Calculated properties

Calculations on tetragonal strontium calcium titanium oxide SrCaTi<sub>2</sub>O<sub>6</sub> [I-42m] (under biaxial strain of -1.5% in the (001) plane) with GGA-PBEsol yield an energy relative to the unstrained cell of 5.314 meV/atom and a mean in-plane stress, positive in tension of -4.943 GPa.

Calculations on NbAs2 [C2/m] (+3% shear strain between [010] and [100]) with CHGNet 0.3.0 (machine-learned potential) yield an energy relative to the unstrained cell of 1.141 meV/atom and a shear stress of 0.700 GPa.

Calculations on Ti2VMn2Zn3 [Amm2] (+3% biaxial strain in the (001) plane, other dimensions held) with MACE-MPA-0 (machine-learned potential) yield an energy relative to the unstrained cell of 16.47 meV/atom and a mean in-plane stress, positive in tension of 5.797 GPa.

With GGA-PBEsol, we obtain for Cd2HgSeTe2 [P3m1] (+1.5% biaxial strain in the (0001) plane, other dimensions held) an energy relative to the unstrained cell of 3.988 meV/atom and a mean in-plane stress, positive in tension of 1.389 GPa.

With PBE+D3(BJ)-ATM, we obtain for AlN [F-43m] (-2% biaxial strain in the (111) plane) an energy relative to the unstrained cell of 13.43 meV/atom and a mean in-plane stress, positive in tension of -10.62 GPa.

Calculations on tetragonal europium manganese cobalt arsenide EuMnCoAs<sub>2</sub> [I-4m2] (uniaxial [110] strain of +2.4%, laterally clamped) with SevenNet-0 (machine-learned potential) yield an energy relative to the unstrained cell of 3.696 meV/atom and a uniaxial stress, positive in tension of 2.698 GPa.

With GGA-PBE, we obtain for monoclinic cadmium zinc oxide CdZnO<sub>2</sub> [Cm] (under biaxial strain of -2% in the (001) plane) an energy relative to the unstrained cell of 4.572 meV/atom and a mean in-plane stress, positive in tension of -2.438 GPa.

Calculations on orthorhombic indium gallium phosphide InGaP<sub>2</sub> [Pmn2<sub>1</sub>] (applied [001]–[100] shear of +1.5%) with GFN1-xTB (tight binding) yield an energy relative to the unstrained cell of 0.468 meV/atom and a shear stress of 0.402 GPa.

With PET-OMat-S (machine-learned potential), we obtain for α-NbPd<sub>3</sub> (under biaxial strain of +1.6% in the (100) plane) an energy relative to the unstrained cell of 5.045 meV/atom and a mean in-plane stress, positive in tension of 3.248 GPa.

With GGA-PBEsol, we obtain for monoclinic Hf<sub>2</sub>TiGeO<sub>8</sub> [P2] (uniaxial strain ∥ [001]: -0.75%) an energy relative to the unstrained cell of 0.264 meV/atom and a uniaxial stress, positive in tension of -0.802 GPa.

Calculations on Ga2AsBr [R3m] ((0001) in-plane biaxial strain of -1%) with DFT-LDA yield an energy relative to the unstrained cell of 1.420 meV/atom and a mean in-plane stress, positive in tension of -0.882 GPa.

Calculations on monoclinic GaAl<sub>2</sub>B<sub>2</sub>N<sub>5</sub> [Cm] (uniaxial strain ∥ [001]: -2%) with SevenNet-l3i5 (machine-learned potential) yield an energy relative to the unstrained cell of 3.055 meV/atom and a uniaxial stress, positive in tension of -5.420 GPa.

With SevenNet-l3i5 (machine-learned potential), we obtain for FeCoNi2 [Pmmm] (-2% biaxial strain in the (001) plane) an energy relative to the unstrained cell of 10.71 meV/atom and a mean in-plane stress, positive in tension of -7.904 GPa.

Calculations on monoclinic WSiC<sub>2</sub> [Cm] (uniaxial [100] strain of +1%, laterally clamped) with r²SCAN yield an energy relative to the unstrained cell of 1.499 meV/atom and a uniaxial stress, positive in tension of 4.185 GPa.

Calculations on wurtzite InN [P63mc] (+0.8% uniaxial strain along [0001]) with WC yield an energy relative to the unstrained cell of 0.462 meV/atom and a uniaxial stress, positive in tension of 1.187 GPa.

Calculations on Ruddlesden–Popper Li<sub>2</sub>SrNb<sub>2</sub>O<sub>7</sub> [Cmcm] (uniaxial strain ∥ [010]: -1.5%) with GGA-PBEsol yield an energy relative to the unstrained cell of 1.942 meV/atom and a uniaxial stress, positive in tension of -3.385 GPa.

With PBEsol+D3, we obtain for tetragonal AlBN<sub>2</sub> [P-4m2] (under biaxial strain of +1% in the (100) plane) an energy relative to the unstrained cell of 3.312 meV/atom and a mean in-plane stress, positive in tension of 6.551 GPa.

Calculations on orthorhombic tantalum oxide Ta<sub>2</sub>O<sub>5</sub> [Cmmm] (uniaxial strain ∥ [010]: +2%) with DFT-LDA yield an energy relative to the unstrained cell of 4.806 meV/atom and a uniaxial stress, positive in tension of 5.470 GPa.

With r²SCAN, we obtain for cubic SiGe<sub>7</sub> [P-43m] ((110)-plane biaxial strain: +2%, cell clamped out of plane) an energy relative to the unstrained cell of 10.62 meV/atom and a mean in-plane stress, positive in tension of 3.514 GPa.

Calculations on monoclinic copper indium aluminum oxide Cu<sub>3</sub>In<sub>2</sub>AlO<sub>6</sub> [C2/m] ((010)-plane biaxial strain: +4.5%, cell clamped out of plane) with GGA-PBE (remark: doubtful: it includes the strain energy of another functional's geometry) yield an energy relative to the unstrained cell of 12.91 meV/atom.

With PET-MAD-S 1.6 (machine-learned potential), we obtain for rhombohedral BaTiO<sub>3</sub> (under biaxial strain of -0.8% in the (0001) plane) an energy relative to the unstrained cell of 1.608 meV/atom and a mean in-plane stress, positive in tension of -2.522 GPa.

Calculations on corundum-type Ti2O3 [R-3c] (+3% biaxial strain in the (0001) plane, other dimensions held) with GGA-PBEsol yield an energy relative to the unstrained cell of 27.11 meV/atom and a mean in-plane stress, positive in tension of 13.81 GPa.

With r²SCAN, we obtain for orthorhombic lead tin sulfide Pb<sub>4</sub>SnS<sub>5</sub> [Immm] (applied [100]–[001] shear of +6.75%) an energy relative to the unstrained cell of 23.06 meV/atom and a shear stress of 4.186 GPa.

With MACE-MPA-0 (machine-learned potential), we obtain for SrTiO3 [P4mm] (+0.8% biaxial strain in the (001) plane) an energy relative to the unstrained cell of 1.517 meV/atom and a mean in-plane stress, positive in tension of 2.503 GPa.